crystal & theory & ΔH_f [eV per atom] & experiment \\
\hline
D88 pentatitanium trisilicide & PBEsol & -0.83 & formation enthalpy = -580 kJ/mol (298 K) \\